First-principles data

Calculations on K<sub>2</sub>NaCrO<sub>4</sub> [I-4] with r2SCAN+U shifted to the HSE06 gap yield a refractive index at long wavelengths of 1.72, an electronic permittivity of 2.94, a refractive index at 589 nm of 1.75, a birefringence at long wavelengths of 0.014, a birefringence at 589 nm of 0.008 and an onset of direct absorption at 1 per μm of 2.67 eV.

Calculations on LiGeF5 [C2/c] with r2SCAN shifted to the HSE06 gap yield a refractive index at long wavelengths of 1.39, an electronic permittivity of 1.92, a refractive index at 589 nm of 1.39, a birefringence at long wavelengths of 0.009, a birefringence at 589 nm of 0.009 and a Abbe number of 100.

Calculations on Ba<sub>2</sub>Pb<sub>3</sub>O<sub>8</sub> [C2/m] with r2SCAN shifted to the HSE06 gap yield a refractive index at long wavelengths of 2.05, an electronic permittivity of 4.19, a refractive index at 589 nm of 2.14, a birefringence at long wavelengths of 0.060, a birefringence at 589 nm of 0.063 and an onset of direct absorption at 1 per μm of 2.87 eV.

Calculations on Ba2La3Cr3Ti2O15 [Cmmm] with r2SCAN+U shifted to the HSE06 gap yield a refractive index at long wavelengths of 2.27, an electronic permittivity of 5.14, a refractive index at 589 nm of 2.35, a birefringence at long wavelengths of 0.029, a birefringence at 589 nm of 0.044 and a Abbe number of 18.

With r2SCAN+U+rVV10 shifted to the HSE06 gap, we obtain for Li<sub>2</sub>MnI<sub>5</sub> [Cm] a refractive index at long wavelengths of 2.78, an electronic permittivity of 7.74, a refractive index at 589 nm of 1.56, a birefringence at long wavelengths of 1.256, a birefringence at 589 nm of 0.524 and an onset of direct absorption at 1 per μm of 0.78 eV.

With r2SCAN shifted to the HSE06 gap, we obtain for BaCe2CoS5 [I4/mcm] a refractive index at long wavelengths of 2.48, an electronic permittivity of 6.15, a refractive index at 589 nm of 2.76, a birefringence at long wavelengths of 0.087, a birefringence at 589 nm of 0.326 and an onset of direct absorption at 1 per μm of 2.32 eV.

With r2SCAN+rVV10 shifted to the HSE06 gap, we obtain for C<sub>12</sub>H<sub>9</sub>Br<sub>2</sub>O<sub>4</sub>P [Pc] a refractive index at long wavelengths of 1.77, an electronic permittivity of 3.13, a refractive index at 589 nm of 1.81, a birefringence at long wavelengths of 0.090, a birefringence at 589 nm of 0.101 and a Abbe number of 27.

Calculations on CsCdUBr<sub>6</sub> [P312] with r2SCAN+U shifted to the HSE06 gap yield a refractive index at long wavelengths of 1.75, an electronic permittivity of 3.07, a refractive index at 589 nm of 1.83, a birefringence at long wavelengths of 0.029, a birefringence at 589 nm of 0.072 and an onset of direct absorption at 1 per μm of 2.39 eV.

With r2SCAN shifted to the HSE06 gap, we obtain for clinopyroxene ZnSiO3 [C2/c] a refractive index at long wavelengths of 1.69, an electronic permittivity of 2.86, a refractive index at 589 nm of 1.71, a birefringence at long wavelengths of 0.040, a birefringence at 589 nm of 0.042 and a Abbe number of 67. Measurements on ZnSiO3 (amorphous) find a refractive index of 1.65 (at 589 nm).

Calculations on Cs<sub>3</sub>VF<sub>6</sub> [R-3m] with r2SCAN+U shifted to the HSE06 gap yield a refractive index at long wavelengths of 1.49, an electronic permittivity of 2.22, a refractive index at 589 nm of 1.50, a birefringence at long wavelengths of 0.005, a birefringence at 589 nm of 0.005 and a Abbe number of 79.

With r2SCAN+U shifted to the HSE06 gap, we obtain for cobalt(III) fluoride (CoF<sub>3</sub>) [I4/mcm] a refractive index at long wavelengths of 1.62, an electronic permittivity of 2.64, a refractive index at 589 nm of 1.67, a birefringence at long wavelengths of 0.048, a birefringence at 589 nm of 0.054 and a Abbe number of 20. In experiments on CoF3 (R-3c), the refractive index is 1.726 (at 589 nm, along c).

Calculations on Sr<sub>4</sub>SbBr<sub>5</sub> [Immm] with r2SCAN+rVV10 shifted to the HSE06 gap yield a refractive index at long wavelengths of 2.03, an electronic permittivity of 4.12, a refractive index at 589 nm of 2.31, a birefringence at long wavelengths of 0.068, a birefringence at 589 nm of 0.492 and an onset of direct absorption at 1 per μm of 2.10 eV.

With r2SCAN shifted to the HSE06 gap, we obtain for CsIF<sub>2</sub> [P6<sub>3</sub>/mmc] a refractive index at long wavelengths of 1.57, an electronic permittivity of 2.48, a refractive index at 589 nm of 1.60, a birefringence at long wavelengths of 0.204, a birefringence at 589 nm of 0.220 and a Abbe number of 37.

Calculations on NaTl<sub>3</sub>Np<sub>3</sub>S<sub>8</sub> [R-3m] with r2SCAN+rVV10 shifted to the HSE06 gap yield a refractive index at long wavelengths of 2.54, an electronic permittivity of 6.45, a refractive index at 589 nm of 2.80, a birefringence at long wavelengths of 0.112, a birefringence at 589 nm of 0.232 and an onset of direct absorption at 1 per μm of 2.31 eV.

Calculations on LiBaBi [P63/mmc] with r2SCAN+rVV10 shifted to the HSE06 gap yield a refractive index at long wavelengths of 3.13, an electronic permittivity of 9.79, a refractive index at 589 nm of 4.14, a birefringence at long wavelengths of 0.192, a birefringence at 589 nm of 0.269 and an onset of direct absorption at 1 per μm of 1.19 eV.

With r2SCAN shifted to the HSE06 gap, we obtain for HfRuTe [F-43m] a refractive index at long wavelengths of 3.88, an electronic permittivity of 15.1, a refractive index at 589 nm of 4.41, an onset of direct absorption at 1 per μm of 0.89 eV, a theoretical onset above band gap of 0.14 eV and an onset of direct absorption at 10 per μm of 2.55 eV.